Simulation summary

| Formula | Space group | System | Theory | Remark | Result |
|---|---|---|---|---|---|
| La$_{2}$ZnSi | P2$_{1}$/m | (010) surface, film 6.2 angstroms in thickness | r2SCAN+SOC | - | WF 2.84 eV |
| Ru$_{2}$Si | - | (010) surface slab, ≈8 Å thick, Ru → Co substitution at the outermost Ru sites | HSE06 | - | net spin moment 0.58 μB per atom |
| La$_{2}$Cu$_{2}$Al$_{5}$Ga | Amm2 | - | PBEsol | - | E$_{f}$ -0.52 eV atom⁻¹ |
| half-Heusler LiGaSi | - | (110) surface, film 10.3 angstroms in thickness | LDA | - | γ$_{surf}$ 1.20 J/m^2 |
| tetraberyllium boride | P4/nmm | - | HSE12s | - | near-Fermi-level density of states (DOS, window half-width ≈ 0.4 eV) 0.071 states/eV per atom |
| InGa$_{3}$TeSe$_{3}$ | P3m1 | I$_\text{Te}$, 1 out of 4 | r2SCAN+D3(BJ) | - | a 3.913 angstrom; lattice parameter c 16.51 angstrom; ⟨d⟩ from the doped site to its 3 NNs 2.782 angstrom; relative variation of the volume per atom -0.171 % |
| Li$_{2}$H$_{6}$PtO$_{6}$ | P$\bar{3}$ | - | r2SCAN | - | computed VBM–CBM gap 3.13 eV |
| TiSn$_{2}$S$_{2}$Se$_{4}$ | Cm | Bi$_\text{Se}$ (site 1 of 4), 1 out of 12 | r2SCAN+D3(BJ) | - | substitution energy E$_{sub}$ 1.00 eV |
| La$_{5}$Si$_{3}$O | Fmmm | - | r2SCAN | - | near-Fermi-level density of states (DOS, window half-width ≈ 0.4 eV) 0.788 states/eV per atom |
| CuBi$_{3}$O$_{6}$ | P2/m | (110) surface, film 12.6 angstroms in thickness | HSE06 | - | computed VBM–CBM gap 1.47 eV |
| GdZnAsO | P4/nmm | Va$_\text{Zn}^{0}$, supercell size: 32 atoms, reference: pure elements | PBEsol | doubtful | energy of formation 1.06 eV |
| Cu₂ZnAlTe₄ | Fmm2 | - | MN12-SX | - | computed VBM–CBM gap 0.00 eV |